Computed values

compound, symmetry, method, reflectivity (450 nm) [%], reflectivity (550 nm) [%], reflectivity (633 nm) [%], reflectivity (650 nm) [%]
ScPd6Pb, P4/mmm, r2SCAN, 62, 60, 58, 58